First-principles data

HSE06 predicts that the Bi-S pair (Bi(Ge)–S(Ge)) in diamond-cubic Ge (in its lowest form at each charge) (remark: a charge isn't stable at this strain) has an ε(+1/-1) − E_VBM for the lowest-energy orientation under [110] uniaxial stress at +1% strain of 0.629 eV.